HSE12 predicts that LaCoNiGa5 (C2) has a DOS near E$_F$ (about ±0.4 eV) of 0.271 states/eV per atom. HSE predicts that NbW4Mo (C2/m) has a bulk modulus B of 298 GPa.